Calculated properties

When Ti3VSi8 (No. 21) is calculated with LDA, the density of states within about 0.4 eV of the Fermi level is 0.317 states/eV per atom.